{"formula": "Re2Mo3Cs4O18", "sg": "No. 15", "xc": "r2SCAN meta-GGA", "magnetization M [μ_B/atom]": 0.0}
{"formula": "Li5Pb2", "sg": "R-3m", "xc": "r2SCAN meta-GGA", "magnetization M [μ_B/atom]": 0.0}
{"formula": "AlZnYLi", "sg": "No. 216", "xc": "r2SCAN meta-GGA", "magnetization M [μ_B/atom]": 0.0}
{"formula": "Ca2GeI6", "sg": "R-3", "xc": "r2SCAN+rVV10", "magnetization M [μ_B/atom]": 0.0}